DFT results

- ordered Ge₁.₅Si₁.₅N₄ in P6̄, under biaxial strain of -3% in the (0001) plane: LAK me* 0.40 m_e
- vanadium niobium oxide (VNbO₄) in Cmmm, uniaxial [010] strain of +3%, laterally clamped: DFT-PBE mean NN distance 2.003 Å, shortest center-to-vertex distance in the V coordination polyhedron 1.987 Å, maximum first-shell bond length around vanadium 2.108 Å
- Pb3S2Te in I4/mmm: DFT (LDA) volume per atom 28 Å³/atom
- rutile HfO2 in P42/mnm: DFT-PBEsol calculated Eg^dir 3.831 eV; vs measured: HfO2 (phase not stated): smallest direct gap 5.9 eV